Calculated properties

Co4NiPt in P-6 by PBE → anisotropy field in PBE 2.6 T, magnetic hardness κ in PBE 0.98, bound on the energy product in PBE 349 kJ/m³, magnetisation μ0M in PBE 1.32 T